Task: estimate the ωB97M-V//r2SCAN+rVV10 result for the ligand transfer F* + SiHCl(CH3)2 → Cl* + SiHF(CH3)2, which hands Cl to a top In atom (originally bonded to 6 F) on (01-12) InF3 (1.17 nm^2 surface supercell) (remark: r2SCAN+rVV10 missed its lab check on barriers; a more strongly bound state lies off this path).
Answer: overall energy barrier, desorption included (largest energy rise from any state to any later state) 0.49 eV